## the aqueous cleavage of the Si-O bond of Si(OH)3-OSi(OH)2F (a cluster model of SiO2) by HF2⁻, 3 further explicit waters, etchant at 1 mol/L, associative path
ωB97M-V/SMD//B3LYP-D4 results
remark: this method missed its lab check; the change with temperature is unreliable
overall free-energy barrier ΔG‡ (80 °C, largest climb from the reactants or any earlier minimum): 57.2 kJ/mol
log10 of the Eyring rate constant per bond (s⁻¹) at 80 °C and 1 M etchant: 4.4